{"formula": "Ag₂HgSnS₃Se", "sg": "No. 8", "case": "[010] axis strained uniaxially by -1%", "xc": "AM05", "volume [Å³ per atom]": 24.9}
{"formula": "LuZrCu2Ga2", "sg": "P-6m2", "xc": "HSE06", "volume [Å³ per atom]": 17.7}
{"formula": "ordered Cd₀.₂Hg₀.₆Zn₀.₂S", "sg": "No. 160", "xc": "PBEsol", "shear modulus (Hill average) [GPa]": 17.84, "Young's modulus (Hill average) [GPa]": 48.87, "elastic constant C11 [GPa]": 88.04, "elastic constant C12 [GPa]": 47.52, "elastic constant C13 [GPa]": 46.94, "elastic constant C33 [GPa]": 106.7}
{"formula": "NbN₂F₄", "sg": "No. 2", "xc": "r2SCAN+D3(BJ)", "density of states within about 0.2 eV of the Fermi level [states/eV per atom]": 0.478, "shear modulus (Hill average) [GPa]": 8.69, "Young's modulus (Hill average) [GPa]": 22.27, "Poisson's ratio (Hill average)": 0.281}
{"formula": "NaRbKAs", "sg": "No. 216", "xc": "PBEsol", "lowest optical phonon at the zone centre (negative if imaginary) [cm⁻¹]": -27.84}
{"formula": "MgNbIrZn", "sg": "No. 216", "xc": "r2SCAN+rVV10", "formation energy [eV per atom]": -0.40}
{"formula": "ordered PbSe₀.₅S₀.₂₅Te₀.₂₅", "sg": "No. 8", "case": "[001] axis strained uniaxially by +1%", "xc": "PBEsol", "volume [Å³ per atom]": 29.0}
{"formula": "Pb4SnTe5", "sg": "C2/m", "xc": "GFN1-xTB (tight binding)", "shear modulus (Hill average) [GPa]": 52.47, "Young's modulus (Hill average) [GPa]": 133.7, "Poisson's ratio (Hill average)": 0.274, "longitudinal speed of sound in a polycrystal [km/s]": 4.308, "transverse speed of sound in a polycrystal [km/s]": 2.405, "elastic Debye temperature [K]": 259.4}
{"formula": "ordered SrSe₀.₅Te₀.₅", "sg": "No. 160", "xc": "SG4", "volume [Å³ per atom]": 33.1}
{"formula": "Li₂H₄O₂BrI", "sg": "No. 25", "case": "+1% uniaxial deformation along [001], cell otherwise fixed", "xc": "PBEsol", "calculated smallest direct gap [eV]": 3.832}
{"formula": "YAgSi", "sg": "No. 187", "xc": "r2SCAN", "resistivity times mean free path, ρλ (mean over directions) [10⁻¹⁶ Ω m²]": 13.71, "resistivity times mean free path, ρλ (in the basal plane) [10⁻¹⁶ Ω m²]": 27.23, "resistivity times mean free path, ρλ (along c) [10⁻¹⁶ Ω m²]": 6.879, "Poisson's ratio (Hill average)": 0.279, "longitudinal speed of sound in a polycrystal [km/s]": 4.766, "transverse speed of sound in a polycrystal [km/s]": 2.640}
{"formula": "Hf2ZrTaSe2Te6", "sg": "P1", "xc": "HSE06+D3(BJ)", "calculated band gap [eV]": 0.00}